Computed values

Q: What does r²SCAN give for Al$_{4}$InGaN$_{2}$ (P-6m2)?
A: The bulk modulus is 94 GPa.

Q: What does PET-OMat-S (machine-learned potential) give for Ti$_{3}$CoS$_{6}$ (R3) (R3-type order, 50% pairs of dissimilar atoms)?
A: The energy relative to the R-3 order is 37.88 meV/atom.

Q: What does MACE-MPA-0 (machine-learned potential) give for Ta$_{2}$MoCo$_{9}$ (R3m)?
A: The volume is 12.0 Å³/atom.

Q: What does MACE-MPA-0 (machine-learned potential) give for W$_{2}$Co$_{3}$Ni$_{3}$ (R32) (+1.5% (0001) biaxial strain)?
A: The volume is 12.2 Å³/atom.

Q: What does PBEsol give for spinel cadmium aluminum oxide (at p = 4 GPa)?
A: The mean electron effective mass is 0.31 m_e.

Q: What does HSE06+D3(BJ) give for AuCuBi$_{2}$O$_{2}$S$_{2}$ (P-4m2) (remark: doubtful: it includes the strain energy of another functional's geometry)?
A: The formation energy is -0.68 eV/atom.

Task: estimate the HSE06+D3(BJ) result for SnPt3S8 (P-3m1) (on the lattice of SnPt3Se8).
Answer: calculated smallest direct gap 1.533 eV

Task: estimate the HSE06+D3(BJ) result for HfTaTeSSe$_{2}$ (C2/m) (+1.6% (010) biaxial strain).
Answer: density of states within about 0.4 eV of the Fermi level 0.281 states/eV per atom

Task: estimate the PBEsol result for TlVS$_{2}$O$_{8}$ (C2/m).
Answer: volume 14.4 Å³/atom

Q: What does TASK give for Ga$_{4}$Te$_{2}$SeS (Pm)?
A: The calculated smallest direct gap is 1.397 eV.

Q: What does PBEsol give for Mg$_{2}$LaSmCu$_{4}$ (P-6m2) (under uniaxial strain of +0.5% in the [0001] direction)?
A: The mean transverse strain is -0.190 %.

Q: What does r²SCAN give for tungsten trichloride (Pm-3m) (remark: doubtful: a missing or small moment may come from starting with too little spin, or none)?
A: The calculated band gap is 0.00 eV.

Task: estimate the SevenNet-0 (machine-learned potential) result for YZrTiNi$_{9}$ (R3m) (-2% (0001) biaxial strain).
Answer: energy relative to the unstrained cell 9.324 meV/atom and mean in-plane stress, positive in tension -5.715 GPa

Q: What does r²SCAN give for RhCu$_{2}$Al$_{4}$ (Cmmm) (-1% (001) biaxial strain)?
A: The volume is 14.1 Å³/atom.

Q: What does EAM (force field) give for Fe3Pt4Cu (P4/mmm)?
A: The volume is 12.8 Å³/atom.

Q: What does MACE-MPA-0 (machine-learned potential) give for ZnWN$_{2}$ (P6$_{3}$mc) (remark: without LO-TO splitting)?
A: The highest zone-center phonon frequency is 721 cm-1.

Task: estimate the WC result for MoTeSe (Pmn2$_{1}$).
Answer: density of states within about 0.2 eV of the Fermi level 0.395 states/eV per atom

Q: What does vdW-DF2 give for Nb$_{7}$Ni (R-3m)?
A: The density of states within about 0.4 eV of the Fermi level is 1.004 states/eV per atom.

Q: What does PBEsol give for Cu$_{2}$ZnBr$_{2}$I$_{2}$ (P1)?
A: The density is 5.297 g/cm³, the mean distance to the nearest neighbour is 2.472 Å, the lattice constant a is 5.648 Å, the lattice constant b is 5.771 Å, the lattice constant c is 7.014 Å and the mean distance from the Cu site to its 4 nearest neighbours is 2.499 Å.

Task: estimate the TASK result for CsTaAs$_{2}$O$_{8}$ (C2/m) (+1% (010) biaxial strain, out-of-plane dimension fixed).
Answer: calculated smallest direct gap 4.537 eV

Q: What does LDA give for SiSn (I-4) (+1.6% (001) biaxial strain, out-of-plane dimension fixed)?
A: The hole mass (harmonic mean over directions) is 0.064 m_e.

Task: estimate the PBEsol result for Ba2FePbO6 (P4/mmm).
Answer: lattice constant a 4.135 Å, lattice constant c 8.126 Å, density 7.572 g/cm³ and mean distance to the nearest neighbour 2.133 Å

Q: What does PET-OMat-S (machine-learned potential) give for CoAl$_{5}$ (P4/mmm)?
A: The bulk modulus is 93 GPa.

Task: estimate the WC result for ScPt5Sb (P4/mmm) (remark: doubtful: it includes the strain energy of another functional's geometry).
Answer: formation energy -0.76 eV/atom